Calculated properties

CsNdCdTe3 [Cmcm, #63] was studied in HSE06 (remark: 4f levels left out), where its calculated band gap equals 2.14 eV. SnTaSe2 [P-6m2, #187] was studied in r2SCAN+rVV10, where its calculated band gap equals 0.00 eV. Within HSE06, chalcopyrite CdSnP2 [I-42d] is found to have a calculated band gap of 1.15 eV. Experiment gives CdSnP2 (I-42d) a band gap of 1.17 eV (chalcopyrite, 298 K, direct). Ca3Cu12CdSn16O48 [Fm-3, #202] was studied in HSE06, where its calculated band gap equals 3.11 eV. Within HSE06, ordered Ba2.5Sr0.5Ir2O9 [C2, #5] is found to have a calculated band gap of 2.32 eV. Within r2SCANh, Ag7Cd4MnSi4S16 [P1, #1] is found to have a calculated band gap of 0.00 eV. Ba3HgIn [Cmcm, #63] was studied in r2SCAN+rVV10, where its calculated band gap equals 0.00 eV. AgCdGaTe3 [Cm, #8] was studied in HSE06, where its calculated band gap equals 0.71 eV. Within r2SCAN, Pd4Ag3 [R-3m, #166] is found to have a calculated band gap of 0.00 eV. Within HSE06, Ca6MnO8 [Fm-3m, #225] is found to have a calculated band gap of 3.83 eV. Sr3Mg8Cd(PO4)8 [P-3, #147] (NM calculation) was studied in PBE0, where its calculated band gap equals 7.24 eV. Within HSE06, K2CaBr4 [Pbam, #55] is found to have a calculated band gap of 5.59 eV. Within HSE06, SrSn3Se4 [Pm-3m, #221] is found to have a calculated band gap of 0.00 eV. Within HSE06, Cu2BeSiS4 [I-42m] is found to have a calculated band gap of 2.76 eV. Within rev-vdW-DF2, TbCuTe2 [P3m1] (remark: 4f levels left out) is found to have a calculated band gap of 0.50 eV. Al4SnBi2Te [I-42m, #121] was studied in QSGW, where its calculated band gap equals 1.37 eV.